When Pd2AuF6 (space group C2/m) is calculated with r2SCAN+rVV10, the C46 is 2.2 GPa.
We ran r2SCAN meta-GGA on LaAu4Ge (space group Cmcm) and found that its L* (CIELAB colour) is 80, its CIELAB a* is -1, its b* (CIELAB color) is 7 and its chroma C* is 7.
We ran r2SCAN meta-GGA on Er2Ti3Si4 (space group P41212) (remark: metallic, and in good metals electrons carry most of the heat) and found that its bulk modulus divided by modulus of rigidity is 1.40, its P-wave velocity V_P is 6.19 km/s, its transverse wave speed c_T is 3.74 km/s, its mean acoustic wave velocity is 4.14 km/s, its Debye temperature T_D is 474 K and its minimum lattice thermal conductivity κ_min is 1.1 W/(m·K).
We ran r2SCAN meta-GGA on In2O3 (space group C2/m) (remark: elastically unstable) and found that its mass density is 6.99 g/cm³. In the lab, In2O3 (phase not stated) shows a density of 7.179 g/cm³ (cubic).
When LaRhPtAl5 (space group Imm2) is calculated with r2SCAN meta-GGA, the interband part of Im ε(ω) at a photon energy of 3 eV is 12 and the interband part of Im ε(ω) at a photon energy of 5 eV is 8.1.
We ran r2SCAN meta-GGA on Sc3RuIr2Ge3 (space group Amm2) and found that its C11 is 241 GPa, its C12 is 120 GPa, its C13 is 116 GPa, its C22 is 310 GPa, its C23 is 114 GPa and its C33 is 297 GPa.
When V3Rh2Pd3 (space group Immm) is calculated with r2SCAN meta-GGA, the d_NN(V–Rh) is 2.55 angstrom, the d_NN(V–Pd) is 2.66 angstrom and the NN Pd–Pd separation is 2.69 angstrom.
We ran r2SCAN meta-GGA on Ti4GeSe8 (space group R-3m) and found that its Drude plasma energy ħΩ_p is 1.56 eV, its rms Fermi velocity ⟨v_F²⟩^(1/2) is 2.13 ×10⁵ m/s, its resistivity–mean free path product (ρλ) is 46.6 ×10⁻¹⁶ Ω m², its smallest intraband plasma frequency is 0.65 eV, its largest principal plasma frequency is 1.86 eV and its ρ_0λ along the best axis is 33.4 ×10⁻¹⁶ Ω m².
When YPd2In3 (space group Immm) is calculated with r2SCAN meta-GGA, the worst-axis resistivity scaling figure of merit ρ_0 × λ is 24.0 ×10⁻¹⁶ Ω m².
We ran r2SCAN+U on Ba10Co7Ir3O30 (space group Cm) and found that its E_form is -1.95 eV/atom.
When RbNaOs2O8 (space group C2/m) is calculated with r2SCAN meta-GGA, the electron occupation of the 4p subshell per rubidium atom is 6.0, the occupied Rb 4p band centre relative to the VBM is -10.99 eV, the electron occupation of the 5d subshell per osmium atom is 4.8, the occupied Os 5d band centre relative to the VBM is -7.53 eV, the electron occupation of the 2p subshell per oxygen atom is 4.7 and the occupied O 2p band centre relative to the VBM is -5.03 eV.
When C7H3Cl2NO4 (space group P-1) is calculated with r2SCAN meta-GGA, the r2SCAN band gap without spin-orbit coupling is 2.48 eV.